Computed values

Ga2Al4P5As [Cm], +2% biaxial strain in the (001) plane | mBJ | m$_{h}$* (harmonic average over directions): 0.376 mₑ